Computed values

We ran LDA on SiBr2Cl [C2/m] and found that its volume is 26.6 Å³ per atom.